DFT results

Task: estimate the r2SCAN+rVV10 and r2SCAN result for Rb2LiVS4 in Fddd.
Answer: vibrational frequency with the highest IR intensity 437 1/cm, integrated IR intensity (strongest peak) 940 km/mol, total IR intensity 1756 km/mol and maximum polar LO phonon wavenumber 524 1/cm

Task: estimate the r2SCAN meta-GGA result for orthorhombic Ba4Lu6O13 in Iba2.
Answer: vibrational frequency with the highest IR intensity 267 1/cm, integrated IR intensity (strongest peak) 1636 km/mol, total IR intensity 16805 km/mol and maximum polar LO phonon wavenumber 746 1/cm

Task: estimate the r2SCAN meta-GGA result for triclinic La2GeO4(CO3) in P-1.
Answer: vibrational frequency with the highest IR intensity 1406 1/cm, integrated IR intensity (strongest peak) 1821 km/mol, total IR intensity 9362 km/mol and maximum polar LO phonon wavenumber 1518 1/cm

Q: What does r2SCAN meta-GGA give for trigonal Mg3Ta6O11 in P-3m1?
A: The vibrational frequency with the highest IR intensity is 610 1/cm, the integrated IR intensity (strongest peak) is 4085 km/mol, the total IR intensity is 16628 km/mol and the maximum polar LO phonon wavenumber is 726 1/cm.

Task: estimate the r2SCAN+rVV10 and HSE06 result for Mn3Si2Te6 in P-31c.
Answer: vibrational frequency with the highest IR intensity 355 1/cm, integrated IR intensity (strongest peak) 944 km/mol, total IR intensity 2583 km/mol and maximum polar LO phonon wavenumber 367 1/cm

Q: What does r2SCAN+rVV10 and r2SCAN give for monoclinic Ba2Ag2SeS2 in C2/m?
A: The vibrational frequency with the highest IR intensity is 144 1/cm, the integrated IR intensity (strongest peak) is 491 km/mol, the total IR intensity is 1761 km/mol and the maximum polar LO phonon wavenumber is 277 1/cm.

Q: What does r2SCAN+U+rVV10 and HSE06 give for hexagonal Cs3Mo2I9 in P63/mmc?
A: The vibrational frequency with the highest IR intensity is 201 1/cm, the integrated IR intensity (strongest peak) is 232 km/mol, the total IR intensity is 583 km/mol and the maximum polar LO phonon wavenumber is 207 1/cm.

Q: What does r2SCAN meta-GGA give for monoclinic Cd2Si2As3P in C2?
A: The vibrational frequency with the highest IR intensity is 452 1/cm, the integrated IR intensity (strongest peak) is 541 km/mol, the total IR intensity is 2207 km/mol and the maximum polar LO phonon wavenumber is 467 1/cm.